FeSi-type GaPt, neutral Ga antisite on the Pt site (Ga_Pt), 32 atoms per supercell by DFT (PBE) (remark: doubtful: the result may have an error that comes from the set-up or the analysis) => mean radial displacement of the defect's first coordination shell (positive outward) 0.015 Å
BaNiS₂ [P4/nmm], substitutional Al on the Ni site (Al_Ni), 25% Al doping by DFT (PBEsol) => average DOS within approximately ±0.4 eV of the Fermi level 0.477 states/eV per atom, spin polarisation near the Fermi level -15.66 %, net spin magnetisation per cell 1.56 Bohr magnetons, highest spin magnetic moment among all atomic sites 0.454 Bohr magnetons